Computed values

Task: estimate the r²SCAN result for NbCoRbS3 [#11].
Answer: density of states at the Fermi level 0.080 per eV per atom

Task: estimate the r²SCAN+rVV10 shifted to the HSE06 gap result for Sr8As5H [#82].
Answer: refractive index in the long-wavelength limit 2.71, high-frequency relative permittivity 7.33, RI at 589 nm 3.27, optical birefringence (λ → ∞) 0.066, double refraction for 589 nm light 0.138 and photon energy at which the direct absorption coefficient reaches 1 μm⁻¹ 2.22 eV